According to GGA-PBEsol, the band of the Si-O stretch of OH bonded to Si (mixed with the antisymmetric Si-O stretch of OH bonded to Si; bend of OH bonded to Si; the higher in wavenumber of 2 such; one mode per cell) on a-SiO2 with 4.1 surface OH sites per nm² (lateral cell size 1.5 nm²) (remark: one small patch, and a learned potential made the glass) has a mean length of the bonds involved in the stretch of 1.600 angstrom.